Simulation summary

According to DFT (r2SCAN), cubic BN (boron nitride) [F-43m] has an average electron effective mass of 0.38 mₑ.

At the DFT (r2SCAN) level, rhombohedral VMoC2 [R-3m] shows an in-plane ρλ product of 6.101 10⁻¹⁶ Ω m² and a c-axis resistivity–mean free path product of 6.149 10⁻¹⁶ Ω m².